Simulation summary

* 4H-SiC, complex formed by substitutional titanium on the silicon site and substitutional nitrogen on the carbon site, lowest formation energy configuration for each q: DD-r2SCAN (remark: not checked against measurements) V_rel (q = 0) 4.1 Å^3, dE_f/dε for biaxial strain in the (001) plane, tension positive, q = 0 -182 meV/%, minimum ∂E_form/∂ε over orientations, uniaxial tension along [100] with lateral relaxation, charge state 0 -80 meV/%, strain derivative of the defect formation energy for uniaxial stress along [100] (tensile strain positive), charge state 0, maximum over defect orientations -57 meV/%
* alpha-Al2O3 in R-3c, S on O's site, in its lowest form at each charge: DFT (r2SCAN) (remark: not checked against measurements) V_rel (q = 0) 13.9 Å^3, dE_f/dε for biaxial strain in the (001) plane, tension positive, q = 0 -351 meV/%, minimum ∂E_form/∂ε over orientations, uniaxial tension along [100] with lateral relaxation, charge state 0 -125 meV/%, strain derivative of the defect formation energy for uniaxial stress along [100] (tensile strain positive), charge state 0, maximum over defect orientations -122 meV/%
* baddeleyite-type HfO2, complex formed by a copper interstitial defect and substitutional barium on the hafnium site, lowest formation energy configuration for each q: hybrid DFT (HSE06) (remark: not checked against measurements) relaxation volume of the defect with charge -1, electron chemical potential at the VBM 23.2 Å^3, relaxation volume for q = -1, EF at the CBM 23.1 Å^3, slope of defect formation energy vs. (001) biaxial tensile strain, charge state -1, Fermi level at VBM -526 meV/%, dE_f/dε (uniaxial stress ∥ [100], tensile ε > 0, q = -1, EF = E_VBM) -190 meV/%
* gallium arsenide GaAs, substitutional molybdenum on the gallium site, lowest formation energy configuration for each q: hybrid DFT (HSE06) relaxation volume of the defect with charge -1, electron chemical potential at the VBM 2.0 Å^3, relaxation volume for q = -1, EF at the CBM -16.7 Å^3, slope of defect formation energy vs. (001) biaxial tensile strain, charge state -1, Fermi level at VBM -11 meV/%, dE_f/dε (uniaxial stress ∥ [110], tensile ε > 0, q = -1, EF = E_VBM) -5 meV/%